- aqueous [Cu(C3H2O4)2(H2O)]²⁻, square pyramidal, doublet, ligand bound by 4 carboxyl O; ligand, in any protonation state: malonate: ωB97M-V/SMD//B3LYP-D4 with no outer waters lowest Wiberg bond order from Cu to the ligand's carboxyl O 0.21, highest Wiberg bond order from Cu to the ligand's carboxyl O 0.22, Wiberg bond order from Cu to water 0.05